{"compound": "FeCo6Pt7", "space_group": "C2/m", "system": "+2% biaxial strain in the (001) plane", "method": "EAM (force field)", "ΔE vs. the undeformed cell [meV/atom]": 8.364, "average in-plane normal stress (+ tensile, − compressive) [GPa]": 5.100}
{"compound": "rhombohedral AlGa", "space_group": "#166", "system": "(0001)-plane biaxial strain: -0.5%", "method": "OFR2", "remark": "doubtful: the k-mesh, or the interpolation on it, may be too coarse", "ΔE vs. the undeformed cell [meV/atom]": 0.663, "average in-plane normal stress (+ tensile, − compressive) [GPa]": -0.748}
{"compound": "rhombohedral BaGe7P12", "space_group": "#148", "system": "(0001)-plane biaxial strain: +1%", "method": "r²SCAN", "ΔE vs. the undeformed cell [meV/atom]": 1.591, "average in-plane normal stress (+ tensile, − compressive) [GPa]": 1.233}
{"compound": "monoclinic Al2As3B4PSb2", "space_group": "#8", "system": "+3% axial strain along [010] at fixed cross-section", "method": "GGA-PBEsol", "ΔE vs. the undeformed cell [meV/atom]": 9.128, "stress along the uniaxial loading direction (positive for tension) [GPa]": 5.339}
{"compound": "face-centered tetragonal indium metal", "system": "[001] axis strained uniaxially by +2%", "method": "GGA-PBEsol", "remark": "doubtful: the k-mesh, or the interpolation on it, may be too coarse", "ΔE vs. the undeformed cell [meV/atom]": 1.327, "stress along the uniaxial loading direction (positive for tension) [GPa]": 0.731}
{"compound": "orthorhombic Au5CuIn2", "space_group": "#25", "system": "(010)-plane biaxial strain: -2%", "method": "r²SCAN", "ΔE vs. the undeformed cell [meV/atom]": 2.622, "average in-plane normal stress (+ tensile, − compressive) [GPa]": -0.745}
{"compound": "tetragonal NbSn4Ta", "space_group": "#97", "system": "+4.5% biaxial (110) strain at constant perpendicular cell length", "method": "SevenNet-l3i5 (machine-learned potential)", "ΔE vs. the undeformed cell [meV/atom]": 45.54, "average in-plane normal stress (+ tensile, − compressive) [GPa]": 5.138}
{"compound": "monoclinic Pb3SSeTe", "space_group": "#12", "system": "(100)-plane biaxial strain: +2.4%", "method": "GGA-PBEsol", "ΔE vs. the undeformed cell [meV/atom]": 6.625, "average in-plane normal stress (+ tensile, − compressive) [GPa]": 1.489}
{"compound": "orthorhombic HLiTe", "space_group": "#26", "system": "(100)-plane biaxial strain: +1.5%", "method": "MACE-MPA-0 (machine-learned potential)", "ΔE vs. the undeformed cell [meV/atom]": 0.615, "average in-plane normal stress (+ tensile, − compressive) [GPa]": 0.264}
{"compound": "Sr2MgNbO6", "space_group": "C2/m", "system": "+3% biaxial strain in the (001) plane, other dimensions held", "method": "PET-OMat-S (machine-learned potential)", "ΔE vs. the undeformed cell [meV/atom]": 18.74, "average in-plane normal stress (+ tensile, − compressive) [GPa]": 7.043}
{"compound": "sigma-AlTa2", "space_group": "#136", "system": "(001)-plane biaxial strain: -1.2%", "method": "EAM (force field)", "ΔE vs. the undeformed cell [meV/atom]": 4.344, "average in-plane normal stress (+ tensile, − compressive) [GPa]": -3.242}
{"compound": "tetragonal AuCu6Pd2Pt3", "space_group": "#107", "system": "+3% biaxial (100) strain at constant perpendicular cell length", "method": "PET-OMat-S (machine-learned potential)", "ΔE vs. the undeformed cell [meV/atom]": 25.44, "average in-plane normal stress (+ tensile, − compressive) [GPa]": 9.029}
{"compound": "orthorhombic dicalcium stannate", "space_group": "#55", "system": "(001)-plane biaxial strain: +1.5%", "method": "GGA-PBEsol", "ΔE vs. the undeformed cell [meV/atom]": 4.322, "average in-plane normal stress (+ tensile, − compressive) [GPa]": 3.695}
{"compound": "monoclinic C2Ge13Si", "space_group": "#8", "system": "[001] axis strained uniaxially by -1%", "method": "HISS", "ΔE vs. the undeformed cell [meV/atom]": 1.087, "stress along the uniaxial loading direction (positive for tension) [GPa]": -1.511}
{"compound": "orthorhombic Ba2BiHgSb", "space_group": "#36", "system": "(001)-plane biaxial strain: +1.5%", "method": "r²SCAN", "ΔE vs. the undeformed cell [meV/atom]": 2.638, "average in-plane normal stress (+ tensile, − compressive) [GPa]": 0.754}
{"compound": "orthorhombic CoGa2Hf", "space_group": "#63", "system": "(100)-plane biaxial strain: -1%", "method": "PET-OMat-S (machine-learned potential)", "ΔE vs. the undeformed cell [meV/atom]": 1.777, "average in-plane normal stress (+ tensile, − compressive) [GPa]": -1.894}